Within GGA-PBEsol, a nanosheet of germanium selenide (GeSe) is found to have a computed smallest direct gap of 0.894 eV.

AuAg3Sn4 (C2/m) was studied in GGA-PBE, where its volume equals 23.9 Å³ per atom.